{"formula": "tetragonal Mn2N", "sg": "P4/nmm", "xc": "GGA-PBE", "average volume per atom [A^3/atom]": 9.9}
{"formula": "triclinic CaZrGeO5", "sg": "P-1", "xc": "GGA-PBE", "average volume per atom [A^3/atom]": 13.7}
{"formula": "hexagonal Ta6CoGe2", "sg": "P-62m", "xc": "GGA-PBE", "average volume per atom [A^3/atom]": 16.7}
{"formula": "orthorhombic LaFePt", "sg": "Pnma", "xc": "a learned potential, on a structure that the potential relaxed and DFT didn't", "MLIP-relaxed volume (no DFT relaxation) [A^3/atom]": 20.67, "E_f (MLIP energy and geometry, not DFT-relaxed) [eV atom⁻¹]": -0.473, "ML-potential decomposition energy (negative if stable, structure relaxed by the potential and not by DFT) [meV per atom]": 276}
{"formula": "triclinic CaMnP2O7", "sg": "P-1", "xc": "r2SCAN+U", "maximum local magnetic moment [Bohr magnetons]": 4.30, "magnetisation μ0M [T]": 0.00, "energy change from FM to the most stable non-FM ordering [meV per magnetic atom]": -2}
{"formula": "trigonal Cd3TiO5", "sg": "P3m1", "xc": "HSE", "magnetic moment [μB/atom]": 0.00}
{"formula": "TlCdCl3", "sg": "Pm-3m", "xc": "r²SCAN", "mass density [g/cm³]": 5.05, "energy above the lowest-energy combination of other phases [meV per atom]": 47, "E_coh [eV atom⁻¹]": 2.70, "experiment": "TlCdCl3 (phase not stated): density 5.31 g/cm³"}
{"formula": "MgCu2-type PrNi2", "xc": "GGA-PBE", "formation enthalpy [eV atom⁻¹]": -0.27}
{"formula": "tetragonal Hf5Te4", "sg": "I4/m", "xc": "r²SCAN", "magnetic moment [μB/atom]": 0.00}
{"formula": "monoclinic Rb2SnI6", "sg": "P21/c", "xc": "r2SCAN+rVV10", "magnetic moment [μB/atom]": 0.00}
{"formula": "Cs2HgI4", "sg": "P21/m", "xc": "r2SCAN+rVV10", "mass density [g/cm³]": 4.90, "energy above the lowest-energy combination of other phases [meV per atom]": -6, "E_coh [eV atom⁻¹]": 2.36}
{"formula": "cubic Rb2NaCoF6", "sg": "Fm-3m", "case": "bands: r2scan", "xc": "constrained RPA (on r2SCAN's bands without spin)", "U_cRPA (frontier d bands) [eV]": 6.6, "on-site exchange interaction J of the frontier d bands in the constrained random-phase approximation [eV]": 0.52, "U/W for the frontier d manifold in the constrained random-phase approximation": 2.38}
{"formula": "RbOsCl6", "sg": "F-43m", "xc": "r2SCAN+rVV10", "magnetic moment [μB/atom]": 0.00}
{"formula": "Tl2MnO3", "sg": "P1", "xc": "r2SCAN+U", "theoretical direct gap Eg^dir [eV]": 2.13}
{"formula": "CuPt-ordered In0.5Ga0.5Sb", "xc": "r2SCAN+rVV10", "mass density [g/cm³]": 5.63, "energy above the lowest-energy combination of other phases [meV per atom]": 24, "E_coh [eV atom⁻¹]": 3.00}
{"formula": "monoclinic Ba(OH)2·H2O", "sg": "Pm", "xc": "r2SCAN+rVV10", "energy above the lowest-energy combination of other phases [meV per atom]": 40}